Calculated properties

Task: estimate the r²SCAN+rVV10 result for γ′-Cu3Al(001)/rhombohedral As(0001).
Answer: interface separation energy 1.02 J/m², shortest distance across the interface 2.33 angstrom and Φ(Cu3Al) − Φ(As) 0.383 eV

Q: What does r²SCAN+rVV10 give for hexagonal Mg(10-10)/hexagonal ZnO(10-10) (remark: this method failed a lab check: work of separation)?
A: The interface separation energy is 2.08 J/m².

Task: estimate the r²SCAN+rVV10 result for Cu(111) on ZrN(001) (rock salt structure).
Answer: work of interfacial separation per unit area 2.37 J/m², Wad (capped at 2γ_metal) 2.37 J/m², θc 73.9 deg and interlayer distance at the interface 2.48 angstrom

Q: What does r²SCAN+rVV10 give for I4/mmm Ca2ZnN2(001) on Fm-3m MgS(100), fit 2?
A: The interface separation energy is 0.540 J/m², the shortest distance across the interface is 2.08 angstrom and the interfacial dipole is -1.05 eV.

Task: estimate the r²SCAN+rVV10 result for cubic ScAl3(111)/fcc Cu(111), lattice match 4.
Answer: interface separation energy 3.07 J/m², shortest distance across the interface 2.38 angstrom and Φ(ScAl3) − Φ(Cu) -0.550 eV

Q: What does r²SCAN+rVV10 give for enargite-type Cu3PSe4(010)/trigonal CaMg2As2(0001)?
A: The interface separation energy is 0.709 J/m², the shortest distance across the interface is 2.25 angstrom and the interfacial dipole is 0.700 eV.

Task: estimate the r²SCAN+rVV10 result for orthorhombic YFeO3(100)/rhombohedral LaAlO3(11-20).
Answer: interface separation energy 3.15 J/m², shortest distance across the interface 1.92 angstrom and interfacial dipole 0.0710 eV

Q: What does r²SCAN+rVV10 give for half-Heusler YNiSb(100)/X1-La2SiO5(010)?
A: The interface separation energy is 0.901 J/m², the shortest distance across the interface is 1.91 angstrom and the interfacial dipole is 0.898 eV.

Task: estimate the r²SCAN+rVV10 result for cubic SiGe(110)/rhombohedral CuInO2(11-20).
Answer: interface separation energy 1.84 J/m², shortest distance across the interface 1.69 angstrom and interfacial dipole 0.892 eV

Task: estimate the r²SCAN+rVV10 result for rhombohedral Ni3S2(10-11)/antiperovskite Ti3InN(100).
Answer: interface separation energy 3.06 J/m², shortest distance across the interface 1.89 angstrom and Φ(Ni3S2) − Φ(Ti3InN) 1.02 eV

Q: What does r²SCAN+rVV10 give for fcc Rh(100)/orthorhombic antiperovskite Ba3GeO(010) (remark: this method failed a lab check: work of separation)?
A: The interface separation energy is 1.77 J/m².

Task: estimate the r²SCAN+rVV10 result for Pm-3n Mo3Si(100) on Fm-3m Au(111).
Answer: interface separation energy 3.12 J/m², shortest distance across the interface 2.50 angstrom and Φ(Mo3Si) − Φ(Au) -1.15 eV

Q: What does r²SCAN+rVV10 give for Fm-3m La(100) on P63/mcm Zr5Al3C(10-10)?
A: The interface separation energy is 2.21 J/m², the shortest distance across the interface is 2.97 angstrom and the Φ(La) − Φ(Zr5Al3C) is -1.88 eV.

Task: estimate the r²SCAN+rVV10 result for tetragonal CoGa3(111)/hexagonal Sr(0001).
Answer: interface separation energy 1.80 J/m², shortest distance across the interface 3.07 angstrom and Φ(CoGa3) − Φ(Sr) 1.80 eV

Task: estimate the r²SCAN+rVV10 result for cubic GaAs(110)/cubic CdTe(110).
Answer: interface separation energy 0.401 J/m², shortest distance across the interface 2.54 angstrom and interfacial dipole 0.176 eV

Task: estimate the r²SCAN+rVV10 result for F-43m ZrCoBi(110) on Pnma GeSe(001).
Answer: interface separation energy 1.47 J/m², shortest distance across the interface 2.31 angstrom and interfacial dipole -0.790 eV

Q: What does r²SCAN+rVV10 give for cubic ScPt3(110)/cubic ZnSe(110) (remark: this method failed a lab check: work of separation)?
A: The interface separation energy is 1.76 J/m².

Q: What does r²SCAN+rVV10 give for hexagonal PtSb(10-11)/cubic PbTe(100) (remark: this method failed a lab check: work of separation)?
A: The interface separation energy is 1.07 J/m².

Task: estimate the r²SCAN+rVV10 result for tetragonal CuInS2(101)/cubic Si(100), lattice match 4.
Answer: interface separation energy 1.52 J/m², shortest distance across the interface 2.13 angstrom and interfacial dipole 0.651 eV

Task: estimate the r²SCAN+rVV10 result for Im-3m Na(100) on Pm-3m TiTc(110), fit 2.
Answer: interface separation energy 1.26 J/m², shortest distance across the interface 2.90 angstrom and Φ(Na) − Φ(TiTc) -1.97 eV

Q: What does r²SCAN+rVV10 give for Sb(0001) on TiO2-ended SrTiO3(001) (cubic perovskite structure) (remark: this method failed a lab check: a work of adhesion's change between two substrates)?
A: The work of interfacial separation per unit area is 0.420 J/m² and the Wad (capped at 2γ_metal) is 0.418 J/m².

Task: estimate the r²SCAN+rVV10 result for rock-salt NaH(100)/hexagonal MoSe2(0001).
Answer: interface separation energy 0.250 J/m², shortest distance across the interface 3.13 angstrom and interfacial dipole -0.407 eV

Q: What does r²SCAN+rVV10 give for R-3m RbSmO2(10-14) on I-42d CuGaS2(110)?
A: The interface separation energy is 0.786 J/m², the shortest distance across the interface is 1.82 angstrom and the interfacial dipole is -2.31 eV.

Q: What does r²SCAN+rVV10 give for rhombohedral KLuS2(10-14)/cubic KZnF3(110)?
A: The interface separation energy is 0.704 J/m², the shortest distance across the interface is 2.15 angstrom and the interfacial dipole is 0.311 eV.

Task: estimate the r²SCAN+rVV10 result for trigonal CuScS2(11-20)/orthorhombic SiSe2(100).
Answer: interface separation energy 0.328 J/m², shortest distance across the interface 2.92 angstrom and interfacial dipole 0.611 eV

Q: What does r²SCAN+rVV10 give for F-43m CdSe(110) on Fm-3m ZrO2(110)?
A: The interface separation energy is 0.738 J/m², the shortest distance across the interface is 2.26 angstrom and the interfacial dipole is 1.82 eV.

Task: estimate the r²SCAN+rVV10 result for cubic Ge(110)/sulvanite-type Cu3TaTe4(110), lattice match 2.
Answer: interface separation energy 0.799 J/m², shortest distance across the interface 2.35 angstrom and interfacial dipole 0.649 eV

Task: estimate the r²SCAN+rVV10 result for R-3m LiRhO2(10-14) on F-43m ZnSe(110).
Answer: interface separation energy 1.15 J/m², shortest distance across the interface 1.98 angstrom and interfacial dipole -0.827 eV

Q: What does r²SCAN+rVV10 give for Fm-3m MgS(100) on Pnma Ca2Ge(100), fit 2?
A: The interface separation energy is 0.476 J/m², the shortest distance across the interface is 2.75 angstrom and the interfacial dipole is 0.0229 eV.

Q: What does r²SCAN+rVV10 give for delafossite PtCoO2(01-12)/TaN(10-10) (P-6m2)?
A: The interface separation energy is 2.61 J/m², the shortest distance across the interface is 1.99 angstrom and the Φ(PtCoO2) − Φ(TaN) is -0.228 eV.

Q: What does r²SCAN+rVV10 give for β-FeSi2(010)/rhombohedral InF3(10-14)?
A: The interface separation energy is 1.53 J/m² and the shortest distance across the interface is 1.66 angstrom.

Task: estimate the r²SCAN+rVV10 result for bcc Li(110)/hexagonal ZrB2(10-11), lattice match 2.
Answer: interface separation energy 2.21 J/m², shortest distance across the interface 2.21 angstrom and Φ(Li) − Φ(ZrB2) -0.787 eV